elementary step CH3OH* → CH2OH* + H* at the Al/Sc-terminated (111) surface of Al3Sc by r2SCAN+rVV10//rev-vdW-DF2 (remark: not checked against measurements) → Δ_rE for separately adsorbed species 0.10 eV
amorphous SiO2 with 4.1 OH per nm², reaction O-H* + CoCp(CO)2 → O-Co(CO)2* + CpH (CoCp(CO)2 = dicarbonyl(cyclopentadienyl)cobalt), 1.45 nm² cell by optB88-vdW//r2SCAN+rVV10 (remark: not checked against measurements; one patch of a glass that a learned potential made; other bonds change too; the slab has a lower form) → energy change of reaction from isolated reactants to adsorbed products 0.11 eV, ΔE_r for non-interacting reactants going to non-interacting products 0.83 eV, desorption energy of the gaseous by-product 0.72 eV
bare cobalt(0001), reaction MoF6 → MoF5* + F*, surface cell area 0.84 nm² by optB88-vdW//r2SCAN+rVV10 (remark: not checked against measurements; other bonds change too) → E(adsorbed products) − E(separated reactants), with the surface annealed -1.59 eV
bare Ru(0001), reaction Ru(tmm)(CO)3 → Ru(tmm)(CO)2* + CO* (Ru(tmm)(CO)3 = tricarbonyl(trimethylenemethane)ruthenium) at a full inhibitor layer of benzenethiol (bound by PhSH → C6H5* + S* + ½ H2; 1.9 per nm²), 1.57 nm² cell by rev-vdW-DF2//r2SCAN+rVV10 (remark: not checked against measurements; the inhibitors move aside, over an unknown barrier) → energy change of reaction from isolated reactants to adsorbed products -0.99 eV
reaction SiI* → I* + Si* on Mo/Si-terminated tetragonal MoSi2(110) by rev-vdW-DF2 (remark: not checked against measurements) → Δ_rE for separately adsorbed species -0.36 eV
reaction Ti(N(CH3)2)2(NH)Cl2* → Ti(N(CH3)2)2(HCl)NCl* on N/Ti-terminated TiN(100) by r2SCAN+rVV10//rev-vdW-DF2 (remark: this method puts whole depositions too far uphill) → Δ_rE for separately adsorbed species 1.84 eV
*CH2NH → *CHNH + *H on Mo3Si(110) (Si-terminated) by rev-vdW-DF2 (remark: not checked against measurements) → Δ_rE for separately adsorbed species 0.45 eV
CHNH* dissociation into HCN* and H* on the Si-terminated C49-TiSi2(021) surface (a < c < b) by optB88-vdW//rev-vdW-DF2 (remark: not checked against measurements) → Δ_rE for separately adsorbed species -0.18 eV
CF3C(O)2CHC(O)O* → CF3C(O)O* + CHC(O)O* on Cu(111) by optB88-vdW//rev-vdW-DF2 (remark: not checked against measurements) → Δ_rE for separately adsorbed species -0.34 eV
AlH2(CH3)(a) → AlH2(a) + CH3(a), CoAl(110), Al/Co termination by RPBE//rev-vdW-DF2 (remark: this method puts whole depositions too far uphill) → Δ_rE for separately adsorbed species 0.87 eV
elementary step CH2C(C)O* + O* → CHC(C)O* + OH* on Mo(321) by RPBE//rev-vdW-DF2 (remark: not checked against measurements) → Δ_rE for separately adsorbed species 0.33 eV
elementary step CH3CH2CH2CH3* + * → CH3CH2CH2CH2* + H* on W(110) by optB88-vdW//rev-vdW-DF2 (remark: not checked against measurements) → Δ_rE for separately adsorbed species -0.59 eV
elementary step NiF2* → NiF* + F* at the Ni/Si-terminated (111) surface of NiSi by RPBE//rev-vdW-DF2 (remark: this method puts whole depositions too far uphill; a bond is so stretched that an adsorbate may be little more than its pieces) → Δ_rE for separately adsorbed species -1.27 eV
elementary step CH2CH(CH2)O* + * → CH2CHCH2* + O* on Ir(211) by RPBE//rev-vdW-DF2 (remark: not checked against measurements) → Δ_rE for separately adsorbed species -1.56 eV
H loss from cyclo[C(CHCH2)CHCHCHCH]* to the surface, giving cyclo[C(CHCH)CHCHCHCH]* + H*, on Ni(111) by optB88-vdW//rev-vdW-DF2 (remark: not checked against measurements) → Δ_rE for separately adsorbed species 0.05 eV
reaction AlH(CH3)I* → AlHI* + CH3* on Al-terminated γ-TiAl(110) by r2SCAN+rVV10//rev-vdW-DF2 (remark: this method puts whole depositions too far uphill; the slab's lower magnetic state isn't used) → Δ_rE for separately adsorbed species 0.41 eV
Cl-terminated Ge(001)-(2×1) except at the reaction site, reaction Cl* + H* → HCl(g) (recombinative desorption) at the two atoms of one dimer (Ge-Cl and Ge-H), 2.56 nm² supercell by HSE06-D3(BJ)//r2SCAN+rVV10 (remark: not checked against measurements) → energy change of reaction, final state = separated products 1.92 eV, surface reaction energy excluding product desorption 1.41 eV, desorption energy of the gaseous product 0.51 eV
amorphous InGaZnO4 at zero adsorbate coverage, etch step HCl(g) → Cl (on 2 Zn) + H (on 1 O) (HCl splitting its H-Cl bond, starting over In and O), 1.16 nm² supercell by r2SCAN+rVV10 (remark: not checked against measurements; one patch of a glass that a learned potential made) → reaction energy ΔE_r from the isolated reactants to the product -2.61 eV
the reaction AlH(CH3)* → AlH* + CH3* on Al-terminated Al3Ti(110) by r2SCAN+rVV10//rev-vdW-DF2 (remark: this method puts whole depositions too far uphill) → Δ_rE for separately adsorbed species 0.63 eV
CH2C(CH2)NCHC* → CH2C(CH2)N* + CHC* on Ni-terminated δ-Ni2Si(100) (lattice parameters b < a < c) by r2SCAN+rVV10//rev-vdW-DF2 (remark: not checked against measurements; the surface itself rearranges) → Δ_rE for separately adsorbed species 0.13 eV
Al2SiO5 in the amorphous state, reaction Al-O + HF → Al-F + H-O of one molecule with one Al-O bond, averaged over 3 representative bonds by rev-vdW-DF2 on r2SCAN+rVV10 geometries (remark: the same calculation in r2SCAN+rVV10 missed its lab check on reaction energies; a learned potential made the glass; the search is unsure in glasses with a metal; many such bonds gave no path; at some sites the attacked bond doesn't fully break) → net reaction energy E_rxn (reference: molecule in vacuum and empty glass matrix, negative values favorable) -0.01 eV
bond scission in CCHCHCHC* to give CHCHCHC* and a carbon adatom on Rh(111) with a pre-existing oxygen adlayer of 6.0 atoms per nm², supercell area of 1.01 nm² by rev-vdW-DF2 (remark: not checked against measurements) → Δ_rE for separately adsorbed species 1.05 eV
reaction CuCl* + Al* → AlCl* + Cu* on Al-terminated θ-CuAl2(001) precovered with 15.7 Al per nm², supercell area of 1.46 nm² by rev-vdW-DF2 (remark: this method puts whole depositions too far uphill; the surface itself rearranges; an adsorbed state may be short-lived; it may split as it lands) → Δ_rE for separately adsorbed species -0.48 eV
hydrogen-terminated Si(001)-2×1 surface with one germanium atom just beneath the reaction site, reaction BH3(g) + H* → BH2* + H2(g) (exchange with a surface group; the two bonds swap partners) at a surface Si atom, 2.36 nm² supercell by RPBE//r2SCAN+rVV10 (remark: not checked against measurements; other bonds change too) → energy change on going from the separated reactants to the separated products 0.02 eV
reaction between adsorbed SiH4 and one fluorine adatom giving surface-bound SiH3 and HF on the Si-terminated (011) face of MnP-structured RhSi (axes chosen so that b < a < c) by RPBE//rev-vdW-DF2 (remark: not checked against measurements) → Δ_rE for separately adsorbed species 0.56 eV
amorphous Al2O3 with 7.2 OH/nm², reaction O-H* + WCl5 → O-WCl4* + HCl at a full inhibitor layer of acetic acid (bound by AcOH + OH* → C2H3O2* + H2O; 5.4 per nm²), surface cell area 1.11 nm² by r2SCAN+rVV10 (remark: not checked against measurements; a surface atom is drawn up, over an unknown barrier; one patch of a glass that a learned potential made; other bonds change too; the reference layer relaxed to a lower form; the slab has a lower form) → ΔE_r for non-interacting reactants going to non-interacting products 0.85 eV
amorphous fluorinated silicon oxide (SiOF) with 7 at.% fluorine (simulation cell Si36F8O68), reaction Si-O + H2 → Si-H + H-O of one molecule with one Si-O bond, at a typical Si–O–Si linkage of 128°, breaking bond 1.62 Å, target Si bonded to 4 O, leaving O to 2 Si by PBE0-D3(BJ) on r2SCAN+rVV10 geometries (remark: the same calculation in r2SCAN+rVV10 missed its lab check on reaction energies; the glass is a bond-switching model) → net reaction energy E_rxn (reference: molecule in vacuum and empty glass matrix, negative values favorable) 1.15 eV
reaction Mo((CH3)3CNH2)N* → MoN* + (CH3)3CNH2* on Mo/N-terminated β-Mo2N(001) by r2SCAN+rVV10//rev-vdW-DF2 (remark: this method puts whole depositions too far uphill) → Δ_rE for separately adsorbed species 0.34 eV
reaction Pt(CH3)3(Cp)* + H* → Pt(CH3)3* + CpH* on Si-terminated PtSi(011) (axes b < a < c) by r2SCAN+rVV10//rev-vdW-DF2 (remark: this method puts whole depositions too far uphill) → Δ_rE for separately adsorbed species -2.53 eV
the reaction SiH4* → SiH3* + H* on Si-terminated CoSi2(111) precovered with 3.6 CO per nm², 1.12 nm² cell by rev-vdW-DF2 (remark: not checked against measurements) → Δ_rE for separately adsorbed species -0.47 eV
GaAs(110) at zero adsorbate coverage, etch step (*AsF)(*F)GaF2 → the surface without it + GaF3(g) (GaF3 leaving; once the site has reacted with 3 F2), 1.35 nm² supercell by HSE06-D3(BJ)//r2SCAN+rVV10 (remark: not checked against measurements) → reaction energy with the separated products as the final state 1.51 eV
amorphous Si3N4 surface with 4.3 NH2 nm⁻² and 4.3 NH nm⁻², reaction N-H* + MoCl5 → N-MoCl4* + HCl at a full inhibitor layer of 2,2,6,6-tetramethyl-3,5-heptanedione (enol) (bound by Hthd + NH2* → C11H19O2* + NH3; 1.7 per nm²), surface cell area 1.16 nm² by r2SCAN+rVV10 (remark: not checked against measurements; its edge-sharing tetrahedra may be unusually reactive; one patch of a glass that a learned potential made; the slab has a lower form) → ΔE_r for non-interacting reactants going to non-interacting products 0.97 eV